Computed values

crystal	method	remark	step-down rate per path via exchange with a step-edge atom at 25 °C [s⁻¹]	step-down rate per path via exchange with a step-edge atom at 100 °C [s⁻¹]	step-down rate per path via exchange with a step-edge atom at 250 °C [s⁻¹]	step-down rate per path via exchange with a step-edge atom at 400 °C [s⁻¹]
isolated Zn adatom at the A-type step (square microfacet) of Pd(111)	transition-state theory on PBEsol	the same calculation in r2SCAN+rVV10 missed its lab check on barriers; the prefactor is assumed, and may be tenfold off	120000	3.4e+06	1.6e+08	1.3e+09
a single In adatom at an A step (with a square microfacet) of Co(0001)	transition-state theory on RPBE	the same calculation in r2SCAN+rVV10 missed its lab check on barriers; the prefactor is assumed, and may be tenfold off	0.34	95	59000	2.1e+06